Calculations on brittle cleavage along a (001) sheet of F solutes occupying Si lattice sites in tetragonal MoSi2 (I4/mmm) (C11b structure, 2.44 F per nm² or 1 per 4 primitive cells of the plane, charge-neutral cell, cleaved between atomic planes 1.33 Å apart, Si-terminated on both sides) with DFT (r2SCAN) (remark: not checked against measurements) yield a change in the work of rigid separation from the pure host value, per fluorine atom of -2.27 eV, a σ_max of the rigid traction–separation curve of 30.4 GPa and a relative change in cohesive strength (peak traction) vs. the pure crystal of -14.0 %.